| crystal | system | method | remark | only stable charge state within the gap of amorphous InGaZn$_4$O$_7$ [e] |
|---|---|---|---|---|
| interstitial Zn atom in the vicinity of the a-Al$_2$O$_3$/a-InGaZn$_4$O$_7$ interface | 0.7 Å into the amorphous Al2O3 from interface 1, bonded to 4 O at charge +2 | HISS | one site in one model; shallow levels aren't counted; includes a wider rearrangement of the stack | 2 |
| interstitial C atom in the vicinity of the a-HfO$_2$/a-InGaZn$_4$O$_7$ interface | located 1.7 Å inside the amorphous InGaZn$_4$O$_7$ layer from interface 2, coordinated by 3 O at charge +4 and by 2 O + 1 Zn at charge +2 | TASK | one site in one model; shallow levels aren't counted | 4 |